Computed values

compound & symmetry & system & method & result \\
\hline
Hg2 Yb1 & P6/mmm, no. 191 & - & HSE06 & average DOS within approximately ±0.2 eV of the Fermi level 0.400 states/eV per atom; mean Fermi velocity ⟨vF⟩ 6.593 10⁵ m/s \\
CaMnF6 & Fm-3m & Sb substituting for Ca, 1 in 4 & r2SCAN & total spin magnetic moment of the cell 15 μ_B; maximum spin magnetic moment on a single atom 3.713 μ_B \\
Hf1 Mo3 Si3 V2 & Amm2, no. 38 & - & BEEF-vdW & average DOS within approximately ±0.4 eV of the Fermi level 0.721 states/eV per atom; energy relative to the composition-weighted average of HfMoSi and VMoSi in their P6̄2m forms 26.06 meV atom⁻¹ \\
Cd1 S3 Se1 Zn3 & Pmm2, no. 25 & neutral missing sulfur atom (site 2 of 3), 32-atom supercell, referenced to the pure elements & PBEsol & formation enthalpy 2.81 eV \\